Crystal & Functional & Remark & Reaction energy (each species adsorbed separately) [eV] \\
\hline
the reaction TiH(NH2)Cl* → TiHCl* + NH2* on N/Ti-terminated TiN(100) & r²SCAN+rVV10//rev-vdW-DF2 & this method puts whole depositions too far uphill & 1.43 \\